ordered Mg0.5Zn0.5O [R3m, rhombohedral], (0001) plane strained biaxially by +2.4%, remaining dimensions unchanged / DFT-PBEsol / computed band gap 1.51 eV [experiment: Mg0.5Zn0.5O (alloy): band gap 4.5 eV (film, metastable solid solution)]
Cl2Li5N [R-3m, rhombohedral], uniaxially strained by +1.5% along [1-100] / DFT-HSE06 / computed band gap 3.13 eV
rhombohedral KNbO3 / GW (G₀W₀@PBE) / computed band gap 3.86 eV
tin lead silicide SnPbSi [Cm, monoclinic] / DFT-PBE / computed band gap 0.00 eV
tin molybdenum sulfide SnMoS4 [Imma, orthorhombic], at 0.5 GPa / DFT-PBEsol / computed band gap 0.00 eV
ordered W0.5Mo0.5Te2 [P-6m2, hexagonal] / GW (G₀W₀@PBE) / computed band gap 0.92 eV
ruthenium platinum nickel silicide RuPt2NiSi4 [Pm, monoclinic] / DFT (LDA) / computed band gap 0.00 eV
Cu2In2S3Se [C2], -1% biaxial strain in the (001) plane / PBEsol+D3 (remark: doubtful: the gap is so narrow that the bands may be crossed or inverted) / computed band gap 0.02 eV [experiment: CuInS1.5Se0.5 (alloy, I-42d): band gap 1.3 eV (film, spray pyrolysis)]
ordered Hf0.5Zr0.5O2 [Pmmn, orthorhombic], (001) in-plane biaxial strain of +1.6% / DFT-PBE / computed band gap 3.97 eV
indium gallium aluminum antimonide InGaAlSb3 [Cm, monoclinic] / PBE0@PBE / computed band gap 1.59 eV
nickel phosphide NiP [P63/mmc, hexagonal], lattice fixed to that of NiAs / DFT-PBE / computed band gap 0.00 eV
Pb2SnTiO6 [Amm2], -0.5% biaxial strain in the (001) plane / DFT-PBEsol / computed band gap 2.19 eV
B2 LiPd / DFT-r2SCAN / computed band gap 0.00 eV
As3GaIn3P [R3m, rhombohedral] / DFT-PBEsol / computed band gap 0.00 eV
Ag3Cd3Sn2 intermetallic [Pmm2, orthorhombic] / DFT-PBEsol / computed band gap 0.00 eV
ordered Ta0.5Nb0.5Mo [P2/m, monoclinic] / SCAN / computed band gap 0.00 eV